{"formula": "bilayer of α-In₂Se₃-type Ga₂Te₃, upper layer fourfold side up and lower layer fourfold side down, sliding from AbBcA BaCcB to AbBcA CbAaC stacking", "case": "site letters run upward through the stack, cations lowercase and anions uppercase", "xc": "optB86b-vdW", "remark": "not checked against measurements; rough, as the gap is nearly or fully closed; a layer's own planes slip at some shifts, so it may keep its form only by symmetry", "change in the electrostatic potential step (vacuum above minus below) [mV]": -34.6, "switchable 2D polarization (half the magnitude of the change in the vertical dipole per area) [pC/m]": 0.153}
{"formula": "bilayer of GaSe-type Ga2SeTe (Se-Ga-Ga-Te from the bottom) on ZrSe2 sliding from AbC AccA to AbC BaaB stacking", "case": "stacking sequence read from the bottom up, capital letters denote anions, lattice-matched by strain", "xc": "HSE06-D3(BJ) on r2SCAN+rVV10 geometries", "remark": "not checked against measurements", "change in the electrostatic potential step (vacuum above minus below) [mV]": -60.3, "switchable 2D polarization (half the magnitude of the change in the vertical dipole per area) [pC/m]": 0.267}
{"formula": "WSSe (Se-W-S upward) sliding atop WSSe (S-W-Se upward) from AbA BcB to AbA CaC stacking", "case": "in-plane lattice strained +4% along both axes, site letters run upward, cations lowercase and anions uppercase", "xc": "HSE06-D3(BJ) on r2SCAN+rVV10 geometries", "remark": "not checked against measurements", "change in the electrostatic potential step (vacuum above minus below) [mV]": 92.0, "switchable 2D polarization (half the magnitude of the change in the vertical dipole per area) [pC/m]": 0.407}